## CeCo9Si4 (I4/mcm)
r2SCAN results
density of states at the Fermi level: 0.42 per eV per atom

## Tl2UBr4F2 (C2/m)
r²SCAN+U shifted to the HSE06 gap results
589 nm refractive index for polarization 43° off the c-axis: 1.88
n (E ∥ b, λ = 589 nm): 2.00
index of refraction at 589 nm along a principal axis tilted 37° from a: 2.01

## Ca₂AlSi₃ (Imm2)
r2SCAN results
width of the hyperbolic frequency range: 0.08 eV
avg. Im ε_inter for λ from 800 to 2500 nm: 24

## Ti₆IrZn (Pm3̄)
r2SCAN results
density of states at the Fermi level: 0.75 per eV per atom